Computed values

gaseous NbCl2 by PBE0-D3(BJ) => Nb-Cl bond length (central atom to ligand) 2.291 Å, IAO charge on the central Nb 0.77 e, q_Bader(Nb), central atom 1.26 e